Calculated properties

When the etch step (*Ge)2(*SiH)GeH + H(g) → (*Ge)2GeH2 + *SiH• (H• breaking the Ge-Si dimer bond, from the Ge side) on Si0.5Ge0.5(100)-(2×1), with one H on each dimer atom (1.22 nm² cell) is calculated with ωB97M-V//r2SCAN+rVV10 (remark: not checked against measurements; one random arrangement of the alloy), the reaction energy (from the separated reactants to the product) is -1.14 eV.